DFT-HSE06 gives CdCaGe$_2$N$_4$ (Pc) a calculated direct gap E$_g$^dir of 3.04 eV and a calculated E$_g$^SOC of 2.73 eV.

r2SCAN+U gives Ir$_4$Cu$_4$Ba$_7$SbO$_{24}$ (P1) (remark: the magnetic order is undecided) a largest local moment of 1.07 Bohr magnetons, a J$_s$ of 0.00 T and an energy of the lowest non-ferromagnetic order relative to the ferromagnetic state of -12 meV per magnetic atom.